When a substitutional Y impurity at the Zr site in zircon-type ZrSiO<sub>4</sub> (sublattice concentration 1/8) is calculated with AM05, the calculated largest gap near E<sub>F</sub> is 4.573 eV and the calculated gap between the highest occupied and lowest unoccupied levels is 0.000 eV. When undoped ZrSiO4 (body-centred tetragonal, I41/amd) is measured, the band gap is 6.5 eV (approximate experimental value).